Computed values

Calculations on a Si antisite on the N site in β-Si3N4 (charge 0, spin 1/2, on the N site with 3 Si at a mean 1.73 Å, about C3h symmetry, nucleus: Si with 3 Si at 2.12 Å, part of the defect and with the most spin) with HSE (remark: this charge is never the stable one; the isotropic part lacks core polarization) yield a principal ²⁹Si hyperfine value (smallest in size) of 0.95 MHz, a principal ²⁹Si hyperfine value (middle in size) of 0.95 MHz and a principal ²⁹Si hyperfine value (largest in size) of -240 MHz.
With HSE, we obtain for substitutional Cr in Si (charge 0, spin 1, about Td symmetry, nucleus: Si with 4 Si at 2.35 to 2.36 Å, 3.87 Å from the atom with the most spin, mean of 12 alike) (remark: may be spin-contaminated; the isotropic part lacks core polarization) a principal ²⁹Si hyperfine value (smallest in size) of -6.28 MHz, a principal ²⁹Si hyperfine value (middle in size) of -7.01 MHz and a principal ²⁹Si hyperfine value (largest in size) of -7.37 MHz.
Calculations on Mg on Si's site in 4H-SiC (P63mc) (4H polytype, charge +1, spin 3/2, on the quasi-cubic site of Si, about C3v symmetry, nucleus: Si with 4 C at 1.86 to 1.90 Å, 1.86 Å from the atom with the most spin, mean of 6 alike) with HSE (remark: the isotropic part lacks core polarization) yield a principal ²⁹Si hyperfine value (smallest in size) of 7.53 MHz, a principal ²⁹Si hyperfine value (middle in size) of 8.42 MHz and a principal ²⁹Si hyperfine value (largest in size) of 8.65 MHz.
Calculations on an Ir atom occupying a Si lattice site in low quartz (SiO2) (charge -3, spin 1, about C1 symmetry, nucleus: Si with 4 O at 1.56 to 1.65 Å, 3.36 Å from the atom with the most spin) with HSE (remark: the ground state is unsure; the isotropic part lacks core polarization) yield a principal ²⁹Si hyperfine value (smallest in size) of -3.66 MHz, a principal ²⁹Si hyperfine value (middle in size) of -4.49 MHz and a principal ²⁹Si hyperfine value (largest in size) of -7.01 MHz.
Calculations on P on Ge's site next to a vacancy of Si in zinc-blende SiGe (F-43m) (an ordered alloy, charge 0, spin 1/2, about Cs symmetry, nucleus: Si with 4 Ge at 2.40 to 2.41 Å, 6.1 Å from the atom with the most spin, mean of 2 alike) with HSE (remark: the isotropic part lacks core polarization) yield a principal ²⁹Si hyperfine value (smallest in size) of -9.04 MHz, a principal ²⁹Si hyperfine value (middle in size) of -9.54 MHz and a principal ²⁹Si hyperfine value (largest in size) of -16.5 MHz.